DFT results

Q: What does r2SCAN give for ZrMn2GeC in Cmcm, orthorhombic?
A: The 4p orbital population per Ge atom (occupied states) is 3.2, the barycentre of the filled part of the Ge 4p band referenced to the Fermi energy is -3.86 eV, the 2p orbital population per C atom (occupied states) is 3.4 and the barycentre of the filled part of the C 2p band referenced to the Fermi energy is -3.99 eV.

Q: What does r2SCAN give for LiBa2AlGe2 in Ibam, orthorhombic?
A: The EFG Vzz (Li) is 0.07 ×10²¹ V/m², the Li quadrupolar asymmetry parameter ηQ is 0.38, the magnitude of the Li quadrupole coupling constant is 0.067 MHz, the highest ν_NQR(Li) is 0.034 MHz, the EFG Vzz (Ba) is 4.10 ×10²¹ V/m² and the Ba quadrupolar asymmetry parameter ηQ is 0.75.

Q: What does r2SCAN give for Ag7Al in P4/mmm, tetragonal?
A: The Ag 4d contribution to N(EF) in states per eV per Ag atom is 0.046 and the Al 3p contribution to N(EF) in states per eV per Al atom is 0.55.

Q: What does r2SCAN give for CrTa3S6 in P6322, hexagonal?
A: The elastic stiffness constant C11 is 229 GPa, the elastic stiffness constant C12 is 56.8 GPa, the elastic stiffness constant C13 is 37.2 GPa, the elastic stiffness constant C33 is 137 GPa and the elastic stiffness constant C44 is 67.5 GPa.

Q: What does r2SCAN give for Mo3CrB4 in Amm2, orthorhombic?
A: The avg. spin mag. moment per Cr (own + induced) is 1.76 μB.

Q: What does r2SCAN+rVV10 give for Ba6SbTe2I3 in C2/m, monoclinic?
A: The formation energy is -1.8 eV/atom.

Q: What does r2SCAN give for Y3IrGa5 in P-62m, hexagonal?
A: The bulk elastic modulus is 96 GPa.

Q: What does r2SCAN give for ZrPt5Zn4 in P4/mmm, tetragonal?
A: The bulk modulus B is 186 GPa.